DFT results

According to ωB97X-D3(BJ), an intermediate of the gas-phase ligand exchange Rh(EtCp)(chd) + AlCl3 → Rh(chd)Cl + Al(EtCp)Cl2 (singlet, with both the old and the new bonds; chd: 1,3-cyclohexadiene) has an entropy relative to the separated reactants at 298 K and 1 bar of -184.7 J/(mol K), an internuclear distance R(Rh–Cl) of the additional bond between the two reactant fragments of 2.58 Å, a MBO(Rh–Cl) for the additional bond between reactants 1 and 2 of 0.38 and a Hirshfeld charge of the first reactant fragment of 0.21 e. At the RPBE//rev-vdW-DF2 level, RhCl2 adsorbed on the Rh(100) surface (remark: the same calculation in rev-vdW-DF2 missed its lab check) shows a formation energy E_f with respect to solid rhodium and gaseous HCl and H2 of -0.91 eV. At the rev-vdW-DF2 on r²SCAN+rVV10 geometries level, the reaction Zn-O + H2 → Zn-H + H-O of one molecule with one Zn-O bond in Zn2SiO4 (amorphous) (one site picked for a low TS, d(Zn–O) = 3.4 Å, CN(attacked Zn) = 3 O, CN(leaving O) = 1 Si + 1 Zn, angles to the bond at O = 107°, 120°) (remark: the same calculation in r2SCAN+rVV10 missed its lab check on reaction energies; a learned potential made the glass; other bonds change too; the search is unsure in glasses with a metal; reducing the cations instead may be far more favourable; the attacked bond doesn't fully break; counted from a lower form of the glass) shows a ΔEr with respect to the isolated gas molecule and the empty glass host (exothermic if < 0) of -0.01 eV. At the HSE06 on r²SCAN+rVV10 geometries level, a substrate-free HfO2 film 6 cation layers thick, cut parallel to the (100) plane of the non-polar Pbcn crystal (indices based on a 4.9 × 5.7 × 5.2 Å unit cell, -3% in-plane biaxial strain, no adsorbates) (remark: not checked against measurements; it may have no barrier to the lower form; only metastable) shows a surface energy (mean of both faces, relative to the equally strained crystal) of 2.19 J m⁻², a total energy minus that of the strain-free bulk P21/c structure of 749.7 meV per cation and an abs(E_vac(top face) − E_vac(bottom face)) of 0.24 eV. According to DD-r²SCAN, the F_i defect in cubic calcium fluoride (net magnetization 0 μB (q = +1), 1 μB (q = 0)) (remark: the spin is unsure; may be a broken-symmetry spin state; one vibration describes it poorly; such values missed their lab check) has an accepting-mode phonon energy ħΩ for charge state +1, along the +1/0 configuration coordinate of 26 meV, a mean number of phonons emitted (Huang–Rhys factor) on relaxing in charge state 0 from the charge +1 geometry of 130, an accepting-mode phonon energy ħΩ for charge state 0, along the +1/0 configuration coordinate of 25 meV and a luminescence band width at 0 K for capture of an electron by the defect with charge +1 of 0.57 eV. At the ωB97X-D3(BJ) level, Al(CH3)2Cl + SiHCl → Al(SiHCl2)(CH3)2 (insertion, gas phase) shows a ΔSr(T = 298 K, P = 1 bar) of -150.1 J/(mol K) and a change in zero-point energy on reaction of 9.3 kJ/mol. According to r²SCAN ΔSCF on r²SCAN+rVV10 geometries, a C atom (in CH3O3S, which has no bond to the surface; bonded to 3 H and S) of reacted MeSO3H (split into CH3O3S (with no bond to the surface) and H (on N)) on amorphous Si2N2O with 1.7 NH2, 3.4 OH and 3.4 NH per nm² (coverage 0.85 per nm²) (remark: its lab check passed, but had no case like this; one small patch, and a learned potential made the glass; the surface is metastable, as it has a lower form; other products may be lower) has a C 1s BE (vs. E_vac of the adsorbate-free surface, one-point calibration to experiment) of 290.14 eV. According to transition-state theory on PBEsol with r²SCAN+rVV10's prefactor, an osmium adatom on tungsten (100) (remark: the same calculation in r2SCAN+rVV10 missed its lab check on barriers) has a hopping rate per path in the second easiest direction at 25 °C of 1.6e-24 s⁻¹, a hopping rate per path in the second easiest direction at 100 °C of 2.9e-17 s⁻¹, a hopping rate per path in the second easiest direction at 250 °C of 5.3e-09 s⁻¹ and a hopping rate per path in the second easiest direction at 400 °C of 0.00021 s⁻¹. According to LDA on r²SCAN+rVV10 geometries, a shorted capacitor of polar (Pca21) Hf0.5Zr0.5O2 (001) between Ti-ended TiN(111) electrodes (8 cation planes thick, ordered alloy, rock-salt TiN strained to fit the film, abrupt single-domain model, polarization counted from cubic fluorite, with Zr in place of all the outermost cations at its top interface, polarized away from the top interface) (remark: not checked against measurements; the film became distorted at an interface) has a normal component of the electric field within the film (negative if directed against the polarisation) of -3.0 MV/cm. According to r²SCAN+rVV10, the reaction Si-H* + InCl3 → Si-InCl2* + HCl (ligand exchange on a hydrogen-ended surface) on Si(100)-(2×1), with one H on each dimer atom (1.18 nm² cell) (remark: other bonds change too) has a TS bond length of the new H-Cl bond of 1.77 Å, a TS bond length of the new In-Si bond of 2.60 Å, a saddle-point distance R(Si···H) of the bond broken in the reaction of 1.88 Å, a saddle-point distance R(In···Cl) of the bond broken in the reaction of 2.58 Å and a lower bound on the imaginary frequency of the transition state of 809 cm⁻¹. According to DD-PBE0 on HSE06 geometries, the Si_Al-Si_Al associate in theta-alumina (charge -1, spin 1/2, on the Al site with 4 O at a mean 1.77 Å and the Al site with 6 O at a mean 1.93 Å, about Cs symmetry, nucleus: Al with 6 O at 1.84 to 1.98 Å, 3.23 Å from the atom with the most spin, mean of 2 alike) (remark: this charge is never the stable one) has a ²⁷Al nuclear quadrupole coupling constant (NQCC) of -4.34 MHz and a Voronoi spin population of the atom of 0.011 electrons. At the rev-vdW-DF2 level, an ordered monolayer of the alcohol C18H38O (R-OH → RO* + H*, R = octadecyl, H* on a surface anion) on pristine (110) surface of rutile SnO2 (4.66 molecules/nm², 2 per cell) (remark: sensitive to the slab's thickness; protons moved, so the layer isn't quite the equation's product) shows a N_gauche in the tails of 1 per cell, a ⟨N_bonds⟩ (molecule–surface) of 1 per molecule and an average length of the bonds between the molecule's oxygen and surface tin of 2.17 Å. At the HSE06 hybrid DFT level, the Be_C-N_C associate in cubic diamond (carbon) (charge +1, spin 1, about C3v symmetry, nucleus: C with 4 C at 1.53 to 1.55 Å, 2.42 Å from the atom with the most spin, mean of 3 alike) shows a principal ¹³C hyperfine coupling constant of smallest magnitude of 3.65 MHz, an intermediate-magnitude principal value of the ¹³C hyperfine tensor of 3.72 MHz, a largest-magnitude principal value of the ¹³C hyperfine tensor of 10.3 MHz and a core spin-polarisation contribution to the ¹³C Fermi contact term of -2.36 MHz. At the r²SCAN+rVV10//rev-vdW-DF2 level, the reaction Ru(PhEt)(chd)(g) + 5/2 (CH3)3CNH2(g) → Ru(s) + 43/4 C2H4(g) + 5/2 HCN(g) (PhEt: ethylbenzene, chd: 1,3-cyclohexadiene) (remark: this method missed its lab check, putting depositions too far uphill) shows a reaction energy (electronic) of 13.09 eV, a free energy change of the reaction at 200 °C, 1 bar of each gas of 4.21 eV, a free energy change of the reaction at 300 °C, 1 bar of each gas of 2.57 eV and a free energy change of the reaction at 400 °C, 1 bar of each gas of 0.95 eV. According to r²SCAN+rVV10, the ligand transfer F* + HI → I* + HF, which hands I to the added Al atom (originally bonded to 5 F) on α-AlF3(01-12) with an added AlF3 monomer (cell area 1.92 nm²) has a Bader atomic charge of the reacting aluminum atom in the transition-state structure of 2.62 e, a Bader atomic charge of the reacting fluorine atom in the transition-state structure of -0.79 e, a Bader atomic charge of the reacting hydrogen atom in the transition-state structure of 0.49 e and a Bader atomic charge of the reacting iodine atom in the transition-state structure of -0.50 e. At the HSE06-D3(BJ)//r²SCAN+rVV10 level, a neutral Al atom on Si's site in clean Si(001)-2×1, strained by −1.5% in its plane (2.29 nm² cell) (remark: r2SCAN+rVV10 missed its lab check; its electronic state is in doubt; may include the trapping of the dopant's carrier) shows a ΔE(9→top), negative when favorable of -1.43 eV, a segregation energy from the ninth to the third atomic layer (between the dimer rows), negative if favourable of -0.61 eV, a segregation energy from layer 9 to layer 4 (between dimer rows), negative if favorable of -0.25 eV and a segregation energy to the 6th atomic layer from the 9th (negative = energetically favored) of -0.06 eV.